When tetragonal LiZr₂NbIn₂ (P4/mmm) is calculated with GGA-PBEsol, the volume is 20.1 Å³ per atom. When orthorhombic MgB₂O₄ (Pbcn) is calculated with HSE, the volume is 9.9 Å³ per atom. When RbNaSiO3 (Pc) is calculated with GGA-PBEsol, the volume is 15.1 Å³ per atom. We ran GGA-PBEsol on hexagonal Nd₃CuSnS₇ (P6₃) and found that its volume is 21.7 Å³ per atom.